DFT results

compound	theory	Si-I distance in the transition state (breaking bond) [Å]	magnitude of the transition state's imaginary frequency (rigid slab) [cm-1]	net Bader charge on the adsorbate in the transition state [e]	zero-point correction to the forward barrier [eV]
SiI2OH* dissociation to SiIOH* and I* on Mo/Si-terminated t-MoSi2(110)	rev-vdW-DF2	3.87	39	-0.54	-0.01
the reaction SiF2I2* → SiF2I* + I* on Co/Si-terminated CoSi2(110)	rev-vdW-DF2	2.54	74	0.01	-0.01